Computed values

- rubidium fluoride (RbF) (Fm-3m, no. 225), +2% uniaxial strain parallel to [110]: PBE mean electronic dielectric constant ε_∞ 2.181, n_avg (long-wavelength limit, mean over directions) 1.477; vs expt.: unstrained RbF (Fm-3m): electronic permittivity = 1.9 (table mostly at 300 K), refractive index = 1.346 (at 10000 nm)
- Si3H, atomically thin sheet: LDA (remark: without LO-TO splitting) highest optical phonon frequency at Γ 2102 1/cm
- ordered Zr0.5Ti0.5Cu (P4mm, no. 99), +1% equibiaxial strain in (001), other strain components zero: EAM (force field) total energy per atom referenced to zero strain 2.302 meV atom⁻¹, average in-plane stress (tensile positive) 2.348 GPa
- copper cadmium tin oxide (Cu2CdSnO4) (C2/m, no. 12): MACE-MPA-0+D3(BJ) (machine-learned potential) lowest Γ-point phonon frequency excluding acoustic modes (imaginary reported as negative) 70.45 1/cm
- platinum zinc cobalt oxide (Pt2ZnCoO4) (P2/m, no. 10), ε_biax = -3% in the (100) plane: PBEsol longest Co bond length in the first coordination shell 1.866 Å, out-of-plane strain normal to (100) 3.334 %
- CsCdAs3O6 (R3): LDA calculated E_g^dir 2.578 eV
- magnesium zinc oxide (MgZn2O3) (P3m1, no. 156), ε_biax = +0.75% in the (0001) plane: PET-MAD-S 1.6 (machine-learned potential) (remark: without LO-TO splitting) highest optical phonon frequency at Γ 596 1/cm
- double perovskite Cs2AgSbBr6 (Fm-3m): HSEsol calculated electronic band gap 1.58 eV; vs expt.: band gap = 1.64 eV (double perovskite, indirect)
- lanthanum bismuth aluminum oxide (La2BiAlO6) (C2/m, no. 12): LDA hole effective mass (harmonic mean over directions) 1.977 m₀
- Si8C5Ge3 (Pm, no. 6): r²SCAN density of electronic states g(E) within roughly 0.4 eV on either side of the Fermi level 0.171 states/eV per atom
- ordered Ta0.5Nb0.5P (Imm2, no. 44): PBE mean atomic volume 15.9 Å³ per atom
- La2CH2 (I-4m2, no. 119): PBEsol formation energy per atom -0.10 eV per atom
- Ni5Li4Ga intermetallic (P4/m, no. 83): PBE mass per unit volume 5.699 g cm⁻³, avg. NN distance r_NN 2.447 Å, cell length a 6.200 Å, c-axis length 2.963 Å, average distance from the Li site to its 14 nearest neighbors 2.619 Å
- molybdenum vanadium phosphide (MoV4P5) (R-3m, no. 166), at 8 GPa: r²SCAN density of electronic states g(E) within roughly 0.2 eV on either side of the Fermi level 0.932 states/eV per atom
- lanthanum iron silicide (LaFeSi) (P4/nmm, no. 129), -0.5% uniaxial strain parallel to [110]: PBEsol lowest Γ-point phonon frequency excluding acoustic modes (imaginary reported as negative) 97.43 1/cm
- AlB2-type TiB2 (P6/mmm, no. 191): SevenNet-l3i5 (machine-learned potential) formation energy per atom -1.08 eV per atom; vs expt.: formation enthalpy = -70 kcal/mol (298 K)